crystal; space group; system; functional; result
BaMgAu2Cd; C2; -; DFT (r2SCAN); "density 8.709 g/cm³; mean distance to the nearest neighbour 2.913 Å; lattice constant a 6.354 Å; lattice constant b 19.03 Å; lattice constant c 7.066 Å; β of the conventional cell 116.6 °"
rock-salt LuS; Fm-3m; Cl substituting for S, 25% Cl; WC; density of states within about 0.4 eV of the Fermi level 0.483 states/eV per atom